Calculated properties

[r2SCAN+rVV10] R-3 SbI3(0001) on P-3m1 CaCd2Sb2(0001): work of interfacial separation = 0.303 J m-2, shortest interatomic distance across the interface = 3.20 angstrom, interface dipole barrier = -0.232 eV
[r2SCAN+rVV10] AlInAs2(100) [zincblende (110)]/Na4OI2(001) interface: work of interfacial separation = 0.190 J m-2, shortest interatomic distance across the interface = 3.34 angstrom, interface dipole barrier = 0.420 eV
[r2SCAN+rVV10] Fm-3m Be2C(111) on R-3c Al2O3(01-12): work of interfacial separation = 1.63 J m-2, shortest interatomic distance across the interface = 1.63 angstrom, interface dipole barrier = 0.157 eV
[r2SCAN+rVV10] Pmmn Ag3Sn(001) on Pnma PtGe(011): work of interfacial separation = 1.43 J m-2, shortest interatomic distance across the interface = 2.44 angstrom, contact potential difference = -0.362 eV
[r2SCAN+rVV10] InN(10-10)/InS(101) interface: work of interfacial separation = 1.38 J m-2, shortest interatomic distance across the interface = 2.18 angstrom, interface dipole barrier = -0.995 eV
[r2SCAN+rVV10] ZnSiO3(100)/NbBO4(110) interface: work of interfacial separation = 1.03 J m-2, shortest interatomic distance across the interface = 1.98 angstrom
[r2SCAN+rVV10] Ag(110)/As2SO6(001) interface (remark: this method failed a lab check: work of separation): work of interfacial separation = 0.400 J m-2
[r2SCAN+rVV10] Im-3m Mo(111) on P63/mmc Pt2Si3(0001): work of interfacial separation = 4.23 J m-2, shortest interatomic distance across the interface = 2.45 angstrom, contact potential difference = -0.412 eV
[r2SCAN+rVV10] Cu(100)/Ca3PN(100) interface, lattice match 3 (remark: this method failed a lab check: work of separation): work of interfacial separation = 1.47 J m-2
[r2SCAN+rVV10] TiSb2(101)/perovskite CaSnO3(100) interface (remark: this method failed a lab check: work of separation): work of interfacial separation = 1.51 J m-2
[r2SCAN+rVV10] ZrIr3(100)/HfIr3(100) interface, lattice match 2: work of interfacial separation = 7.19 J m-2, shortest interatomic distance across the interface = 2.77 angstrom, contact potential difference = 0.268 eV
[r2SCAN+rVV10] Sr(10-11)/K2MgH4(001) interface (remark: this method failed a lab check: work of separation): work of interfacial separation = 0.278 J m-2